GGA-PBEsol run on La2LuScO6 [Pm, monoclinic] finished: volume per atom = 16.0 Å3/atom
GGA-PBE run on Hf3Zr3Si2O16 [C2] (remark: doubtful) finished: electron effective mass = 3.99 m₀
rev-vdW-DF2 run on Mo2SSe2Te [Pm], -1% uniaxial strain along [010] finished: energy difference ΔE with respect to the unstrained lattice = 1.141 meV atom⁻¹, σ (uniaxial, tension positive) = -1.669 GPa
GGA-PBEsol run on Ti2AuCu [P4mm, tetragonal] finished: formation enthalpy = -0.33 eV/atom
vdW-DF run on Ba2SnO4 [I4/mmm, tetragonal] finished: calculated electronic band gap = 1.97 eV
GGA-PBEsol run on VNbSe4 [P21/c], spins alternating (001) planes finished: total magnetic moment per atom = 0.00 μB per atom
HSE06@PBE run on Ba3CdP2O [P4/mmm, tetragonal] finished: calculated electronic band gap = 1.22 eV
GGA-PBE run on Ti3Mn2Al2B3 [R-3m, rhombohedral] finished: volume per atom = 12.9 Å3/atom
GGA-PBEsol run on Bi2Te3, sheet, -1% biaxial strain in its plane finished: EA = 4.28 eV
GGA-PBEsol run on BaSrHfTiO6 [Pmmm, orthorhombic], +1.5% [001] uniaxial strain, lateral dimensions fixed finished: calculated min. direct gap = 2.320 eV
HSE06@PBE run on BiSbO4 [Cmmm], +0.8% uniaxial strain along [001] finished: calculated electronic band gap = 1.78 eV
GGA-PBEsol run on Ba2HfZrO6 [Fm-3m], -3% biaxial strain in the (001) plane finished: calculated electronic band gap = 3.23 eV